Calculated properties

## bismuth sulphide in P6_3mc, temperature: 300, bands: hse06, carriers: electrons, doping: 19
phonons at Γ and the response to a field (r2SCAN+D4) results
static permittivity entered in the AMSET transport calculation: 55.1
effective polar-optical-phonon (POP) energy: 32 meV

## KTaTe3 in P63/mmc
r2SCAN+rVV10 results
magnetic moment per atom: 0.00 Bohr magnetons per atom

## ordered K0.75Na0.25F in Pm-3m
r2SCAN results
magnetic moment per atom: 0.00 Bohr magnetons per atom

## Mg2PdAg in Fm-3m
r2SCAN results
mean atomic volume: 16.8 Å^3/atom

## ScOF in Imma
r2SCAN, of the electrons alone, at long wavelengths results
refractive index: 1.744
linear birefringence: 0.367

## Sr2GeSe4 in Ama2
at 0 K, r2SCAN+rVV10 results
largest linear electro-optic coefficient at constant strain: 4.55 pm/V
maximum clamped electro-optic figure of merit n³r: 58.9 pm/V
largest clamped electro-optic figure of merit n³r/ε with ε along the field: 5.36 pm/V

## NaAlF4 in Cmcm
r2SCAN results
calculated band gap Eg: 7.81 eV

## potassium aluminium tetrafluoride in P-62m
LDA results
mass density: 3.06 g/cm^3

## PdHg2 in P4/mmm
r2SCAN results
formation enthalpy: -0.18 eV/atom

## Pb4O3I2 in C222
r2SCAN+rVV10 results
remark: without LO-TO splitting
highest-frequency Γ mode without LO–TO splitting: 455 cm^-1

## BaTiB2O6 in Pmn2_1
HSE06 results
calculated band gap Eg: 5.33 eV

## molybdenum sulfoselenide in P-6m2
r2SCAN with spin-orbit coupling results
spin splitting at the top of the valence band with the r2SCAN meta-GGA: 0.000 meV
Rashba spin-orbit coupling strength at the top of the valence band in r2SCAN: 0.00 eV Å
CBM spin splitting (r2SCAN): 2 meV
valley splitting energy at the top of the valence band with the r2SCAN meta-GGA: 0.000 meV

## Ba2NbO4 in I4/mmm
r2SCAN+rVV10 results
max. atomic moment: 0.26 Bohr magnetons
spontaneous magnetization: 0.00 T
magnitude of the spin polarization at the Fermi level: 0.0 %
energy gain of the FM state over the most stable alternative spin configuration: -12 meV per magnetic atom

## Li3Ge in Fm-3m, wavelength: 633, thickness: 10
PBEsol results
a* value: 66
CIE 1976 colour parameter b*: -2
C*ab: 66
solar-weighted absorptance of a planar surface: 32 %
luminous transmittance in daylight (10 nm film): 90 %
width of the photon-energy range with indefinite permittivity: 0.00 eV

## LiIr2Zn in P-6m2
r2SCAN results
magnetic moment per atom: 0.00 Bohr magnetons per atom

## Li2Mg2In in R3m
PBEsol results
rigidity modulus: 18 GPa
Young's modulus of elasticity: 46 GPa

## Cs2PbBi2Te5 in R3m
r2SCAN, of the electrons alone, at long wavelengths results
linear birefringence: 1.039
refractive index: 3.349

## BiThO3(IO3) in Pca2_1
r2SCAN results
high-frequency dielectric constant: 5.08

## Ta2CoSi2 in P4/mbm
PBE results
mean atomic volume: 14.3 Å^3/atom

## B2 ScRu in Pm-3m
r2SCAN results
spin polarization of the current (negative for minority spin): 0.0 %
minimum plasma frequency over all directions: 7.64 eV
highest Drude plasma frequency along any direction: 7.64 eV
ρλ: 6.5 10⁻¹⁶ Ω m²
ρλ along the best axis: 6.5 10⁻¹⁶ Ω m²
worst-axis ρλ product: 6.5 10⁻¹⁶ Ω m²

## WO2Cl2·H2O in Pmn21
HSE06 results
calculated minimum direct energy gap: 3.53 eV

## AgZn2AlTe4 in Pmn2_1, temperature: 300
Boltzmann equation in PET-MAD, on a structure that the potential relaxed and DFT didn't results
relative coherence contribution to the lattice thermal conductivity at 300 K (BTE, machine-learned potential): 2 %
relative contribution of four-phonon processes to the scattering of heat-carrying modes at 300 K, from the Boltzmann transport equation with a machine-learned potential: 20 %
cutoff MFP giving half of the total lattice thermal conductivity at 300 K by the BTE with a machine-learned force field: 184.9 nm

## MgIrSb in F-43m
anisotropic Eliashberg theory in r2SCAN results
Tc (anisotropic Eliashberg, r2SCAN): 1.6 K

## LiIrSi4 in I4/mcm, compare: mixture
BEEF-vdW results
BEEF-vdW formation energy: -0.312 eV/atom
formation energy uncertainty from the BEEF-vdW ensemble: 0.141 eV/atom
spread of ΔE = E − E(competing-phase mixture): 81 meV per atom
ensemble probability of stability against decomposition into its competing phases: 34 %

## Na2SnBi in P4/mmm, wavelength: 633, thickness: 10
PBEsol results
variation of reflectance R with polarisation at 633 nm: 68 points

## Mo2H3 in P-4m2
r2SCAN results
mass density: 8.08 g/cm^3
crystal binding energy relative to isolated atoms: 3.56 eV/atom
density of states at the Fermi energy: 0.403 per eV per atom

## MgAl2GeAs4 in I-4
r2SCAN+rVV10 with independent particles and HSE06's gap, at long wavelengths results
IPA birefringence Δn(0) in the static limit: 0.032
static refractive index in the independent-particle approximation: 3.02

## CoNiSb2 in P-3m1, element: Sb
r2SCAN, harmonic results
single-axis r.m.s. atomic displacement √⟨u²⟩ of Sb at T = 298 K (r2SCAN meta-GGA): 0.069 angstrom

## LiBa2CuH6 in Fm-3m
HSE06 results
calculated minimum direct energy gap: 2.06 eV
mass density: 4.69 g/cm^3
decomposition energy ΔEd (compound minus competing phases): 27 meV per atom

## NbGeSb in P4/nmm
PBEsol results
square-wire resistivity ρ (w = 8 nm, T = 300 K): 81.8 μΩ cm

## B1 lead monotelluride
HSE06 results
calculated minimum direct energy gap: 1.14 eV
observed: smallest direct gap = 0.32 eV (rocksalt, 300 K, direct)

## CsCa2V3O10 in P4/mmm
HSE06 results
calculated minimum direct energy gap: 1.83 eV